Zn4Ga4Sn (C2/m, monoclinic) | DFT (r2SCAN) | ΔHf: 0.1 eV/atom